DFT results

formula & symmetry & case & theory & remark & result \\
\hline
cubic diamond (C) & - & Cd_C, charge +1, spin 3/2, about Td symmetry, nucleus: C with 4 C at 1.54 to 1.56 Å, 2.55 Å from the atom with the most spin, mean of 12 alike & r2SCAN on HSE06 geometries & in a test radical the isotropic part was over 25% off the all-electron value & isotropic HFCC for ¹³C 3.37 MHz; dipolar ¹³C hyperfine coupling constant T (A∥ = a_iso + 2T) -0.38 MHz \\
3C-SiC & #216 & Ga_Si, 3C polytype, charge 0, spin 1/2, about C3v symmetry, nucleus: C with 4 Si at 1.88 to 1.89 Å, 6.31 Å from the atom with the most spin, mean of 3 alike & PBEsol on HSE06 geometries & - & isotropic HFCC for ¹³C 1.55 MHz; dipolar ¹³C hyperfine coupling constant T (A∥ = a_iso + 2T) 1.68 MHz; net spin within the atom's Voronoi cell 0.015 electrons \\